First-principles data

DFT (r2SCAN) run on Cs2TeI6 [Fm-3m], (110) surface finished: surface energy = 0.09 J/m2
r2SCAN+U run on RaHf3V8O24 [P-1] (remark: the magnetic order is undecided) finished: magnetic moment = 0.06 μB/atom
r2SCAN+rVV10 run on Na2C13(BH4) [P3] finished: volume = 9.3 Å³/atom
HSEsol run on Ag16Mg7PdSe32Si8 [P-42m] finished: calculated band gap with spin-orbit coupling = 0.72 eV, density = 5.05 g/cm³, energy above competing phases = 46 meV/atom
r2SCAN+rVV10 run on aluminum oxyhydroxide (AlO(OH)) [R3m] finished: bulk modulus = 134 GPa [measured: AlO(OH) (phase not stated): bulk modulus 134 GPa]
DFT (r2SCAN) run on AlTaO4 [C2/m] finished: bulk modulus = 202 GPa
r2SCAN+rVV10 run on C2N4Ti [Pbcn] finished: density = 2.27 g/cm³, energy above competing phases = 155 meV/atom, cohesive energy = 6.10 eV/atom
DFT (r2SCAN) run on HfNSc [Cmmm] finished: magnetic moment = 0.00 μB/atom